formula	space group	case	method	calculated largest spacing between adjacent energy levels near the Fermi level [eV]	calculated gap between the highest occupied and lowest unoccupied levels [eV]
HgCdBr$_{2}$I$_{2}$	P-4m2, no. 115	Se$_{\mathrm{I}}$ center, 1 in every 8 substituted	PBE+D3(BJ)	0.726	0.067
NbTaLi$_{2}$O$_{6}$	R3, no. 146	Mo$_{\mathrm{Ta}}$ center, 1 in every 4 substituted	r²SCAN+rVV10	2.663	0.000
Au$_{2}$O$_{3}$	Fdd2, no. 43	-	PBEsol	0.908	0.908
SnSiGeO6	P1	neutral O vacancy (site 5 of 6), 27-atom cell	TPSS	3.145	3.145